First-principles data

## Al1 As1 In2 P2 (P3m1), ruthenium incorporated on the indium sublattice (Ru$_{In}$) (site 1 of 4), on 1 of 16 sublattice sites
r2SCAN+D3(BJ) results
remark: doubtful
total magnetic moment per cell: 1 μB
maximum local spin moment: 0.448 μB

## Ag1 Pd1 Zr4 (P4/mmm)
r2SCAN meta-GGA results
unit-cell edge length a: 3.303 Å
length of lattice vector c: 11.37 Å